DFT results

Sr2CdAgIn2 [Cm]; SevenNet-0 (machine-learned potential); ω_max(Γ) of the simulation cell: 109.0 1/cm; mixing energy relative to SrAgIn and SrCdIn in the Imm2 structure: -6.567 meV/atom
Mg2ZnBe3As3H3 [R3, No. 146]; PET-OMat-S (machine-learned potential); ω_max(Γ) of the simulation cell: 1564 1/cm